| Compound | Space group | System | Functional | Result |
|---|---|---|---|---|
| K2Se5 (potassium pentaselenide) | C2/m | under an applied pressure of 4 GPa | DFT-HSE06 | a-axis length 10.21 Å; lattice constant b 7.913 Å; unit cell dimension c 4.951 Å; theoretical density 4.395 g/cc; average nearest-neighbor distance ⟨dNN⟩ 2.639 Å; shortest Se–neighbor distance in the first coordination shell 2.354 Å |
| B20 chromium monogermanide | - | ε_[111] = -1.5%, uniaxial | DFT-r2SCAN | magnetization M 0.97 μB per atom |